Crystal	Space group	Theory	Result
intermetallic Li13Sn5	P-3m1	r2SCAN	elastic tensor component C11 77.8 GPa; elastic tensor component C12 15.4 GPa; elastic tensor component C13 -4.2 GPa; elastic tensor component C33 109 GPa; elastic tensor component C44 21.2 GPa; elastic tensor component C14 -14.2 GPa
tantalum tungsten selenide (Ta3WSe8)	Cm	r²SCAN+rVV10	elastic tensor component C46 -10.4 GPa
SrTaO2N (strontium tantalum oxynitride)	Cc	r2SCAN	elastic tensor component C44 63.9 GPa; elastic tensor component C55 107 GPa; elastic tensor component C66 74.8 GPa; elastic tensor component C15 18.0 GPa; elastic tensor component C25 24.8 GPa; elastic tensor component C35 22.5 GPa
palladium germanide (Pd5Ge)	C2/m	r2SCAN	elastic tensor component C44 69.8 GPa; elastic tensor component C55 51.2 GPa; elastic tensor component C66 24.9 GPa; elastic tensor component C15 29.0 GPa; elastic tensor component C25 11.4 GPa; elastic tensor component C35 -37.8 GPa
Ca4 Co1 O14 Si4 Zn1	P-4	r²SCAN+U	elastic tensor component C11 153 GPa; elastic tensor component C12 94.3 GPa; elastic tensor component C13 57.1 GPa; elastic tensor component C33 163 GPa; elastic tensor component C44 25.2 GPa; elastic tensor component C66 58.2 GPa
Ba2Ga2SiO7	P21	r2SCAN	elastic tensor component C46 -0.8 GPa
Ca3Mg4Ga4	Immm	r2SCAN	elastic tensor component C44 22.7 GPa; elastic tensor component C55 29.9 GPa; elastic tensor component C66 44.0 GPa
lithium uranium molybdenum oxide (Li2UMo2O10)	P-1	r2SCAN	elastic tensor component C11 38.3 GPa; elastic tensor component C12 8.6 GPa; elastic tensor component C13 21.1 GPa; elastic tensor component C22 44.3 GPa; elastic tensor component C23 19.2 GPa; elastic tensor component C33 56.2 GPa
intermetallic Y3ScPd4	Pmmm	r2SCAN	elastic tensor component C11 152 GPa; elastic tensor component C12 74.6 GPa; elastic tensor component C13 72.5 GPa; elastic tensor component C22 149 GPa; elastic tensor component C23 83.4 GPa; elastic tensor component C33 145 GPa
intermetallic Y2HfAg	P4/mmm	r2SCAN	elastic tensor component C11 120 GPa; elastic tensor component C12 25.6 GPa; elastic tensor component C13 55.7 GPa; elastic tensor component C33 98.5 GPa; elastic tensor component C44 46.0 GPa; elastic tensor component C66 20.3 GPa
Ca2FeTeO6	P-1	r²SCAN+U	elastic tensor component C24 -4.2 GPa; elastic tensor component C25 -9.7 GPa; elastic tensor component C26 -7.6 GPa; elastic tensor component C34 -11.5 GPa; elastic tensor component C35 23.9 GPa; elastic tensor component C36 -7.5 GPa
intermetallic Ba2PtIn2	C2/m	r2SCAN	elastic tensor component C44 17.8 GPa; elastic tensor component C55 18.5 GPa; elastic tensor component C66 10.3 GPa; elastic tensor component C15 -1.5 GPa; elastic tensor component C25 5.4 GPa; elastic tensor component C35 -0.6 GPa
intermetallic LaZn11	I41/amd	r2SCAN	elastic tensor component C11 174 GPa; elastic tensor component C12 49.6 GPa; elastic tensor component C13 50.7 GPa; elastic tensor component C33 176 GPa; elastic tensor component C44 53.0 GPa; elastic tensor component C66 57.2 GPa
As1 C3 Zr4	P63/mmc	r2SCAN	elastic tensor component C11 357 GPa; elastic tensor component C12 105 GPa; elastic tensor component C13 120 GPa; elastic tensor component C33 361 GPa; elastic tensor component C44 155 GPa
intermetallic SrAu4Sn	F-43m	r2SCAN	elastic tensor component C11 115 GPa; elastic tensor component C12 81.7 GPa; elastic tensor component C44 29.5 GPa
GaSiAsS	P3m1	r²SCAN+rVV10	elastic tensor component C11 136 GPa; elastic tensor component C12 30.2 GPa; elastic tensor component C13 12.1 GPa; elastic tensor component C33 27.7 GPa; elastic tensor component C44 8.8 GPa; elastic tensor component C14 -5.0 GPa
intermetallic Ca2AgAu3Al4	P-4m2	r2SCAN	elastic tensor component C11 125 GPa; elastic tensor component C12 50.7 GPa; elastic tensor component C13 74.8 GPa; elastic tensor component C33 128 GPa; elastic tensor component C44 32.1 GPa; elastic tensor component C66 26.5 GPa
PdCuGa	P3m1	r2SCAN	elastic tensor component C11 255 GPa; elastic tensor component C12 135 GPa; elastic tensor component C13 95.7 GPa; elastic tensor component C33 222 GPa; elastic tensor component C44 42.7 GPa; elastic tensor component C14 -26.7 GPa
Cu1 Se1 Sr1 Te2 Y1	Cmcm	r²SCAN+rVV10	elastic tensor component C11 97.2 GPa; elastic tensor component C12 33.6 GPa; elastic tensor component C13 22.8 GPa; elastic tensor component C22 78.5 GPa; elastic tensor component C23 31.8 GPa; elastic tensor component C33 101 GPa
Ca1 O8 P2 U1	Pnma	r²SCAN+U	elastic tensor component C11 228 GPa; elastic tensor component C12 37.1 GPa; elastic tensor component C13 72.4 GPa; elastic tensor component C22 263 GPa; elastic tensor component C23 78.9 GPa; elastic tensor component C33 291 GPa
intermetallic Sr6AgZn	I4/mmm	r2SCAN	elastic tensor component C11 28.0 GPa; elastic tensor component C12 14.7 GPa; elastic tensor component C13 10.4 GPa; elastic tensor component C33 31.3 GPa; elastic tensor component C44 11.2 GPa; elastic tensor component C66 16.9 GPa
C9H10N4O	P-1	r²SCAN+rVV10	elastic tensor component C11 30.7 GPa; elastic tensor component C12 12.7 GPa; elastic tensor component C13 22.5 GPa; elastic tensor component C22 11.3 GPa; elastic tensor component C23 11.7 GPa; elastic tensor component C33 43.7 GPa
intermetallic La5Pd2Au5	C2/m	r2SCAN	elastic tensor component C11 96.8 GPa; elastic tensor component C12 69.7 GPa; elastic tensor component C13 62.3 GPa; elastic tensor component C22 107 GPa; elastic tensor component C23 66.3 GPa; elastic tensor component C33 95.5 GPa
C11H11CaNO7	P-1	r²SCAN+rVV10	elastic tensor component C45 2.0 GPa; elastic tensor component C46 2.8 GPa; elastic tensor component C56 0.8 GPa
intermetallic Ta4Nb5Pd2	P-1	r2SCAN	elastic tensor component C24 -3.3 GPa; elastic tensor component C25 -2.2 GPa; elastic tensor component C26 -1.9 GPa; elastic tensor component C34 2.2 GPa; elastic tensor component C35 6.2 GPa; elastic tensor component C36 2.1 GPa
NaZn(OH)3·3H2O	P-1	r²SCAN+rVV10	elastic tensor component C45 0.5 GPa; elastic tensor component C46 1.2 GPa; elastic tensor component C56 -2.1 GPa
Sr4Co3C5	P-1	r2SCAN	elastic tensor component C44 62.1 GPa; elastic tensor component C55 34.7 GPa; elastic tensor component C66 16.4 GPa; elastic tensor component C14 -0.9 GPa; elastic tensor component C15 -1.3 GPa; elastic tensor component C16 0.1 GPa
intermetallic Ba2SrPd9	R-3m	r2SCAN	elastic tensor component C11 136 GPa; elastic tensor component C12 79.6 GPa; elastic tensor component C13 70.6 GPa; elastic tensor component C33 147 GPa; elastic tensor component C44 33.1 GPa; elastic tensor component C14 7.3 GPa
C4H8AgNO2S	P212121	r²SCAN+rVV10	elastic tensor component C11 48.5 GPa; elastic tensor component C12 35.0 GPa; elastic tensor component C13 9.9 GPa; elastic tensor component C22 51.9 GPa; elastic tensor component C23 17.0 GPa; elastic tensor component C33 19.6 GPa
La7GaBi2N2	I4/mmm	r²SCAN+rVV10	elastic tensor component C11 121 GPa; elastic tensor component C12 31.6 GPa; elastic tensor component C13 35.0 GPa; elastic tensor component C33 123 GPa; elastic tensor component C44 23.2 GPa; elastic tensor component C66 34.3 GPa
CuSeO3·2H2O	P212121	r2SCAN	elastic tensor component C44 17.5 GPa; elastic tensor component C55 22.5 GPa; elastic tensor component C66 32.8 GPa
CrV2S6	P2/c	r²SCAN+rVV10	elastic tensor component C44 40.4 GPa; elastic tensor component C55 31.9 GPa; elastic tensor component C66 21.1 GPa; elastic tensor component C15 7.6 GPa; elastic tensor component C25 2.0 GPa; elastic tensor component C35 29.8 GPa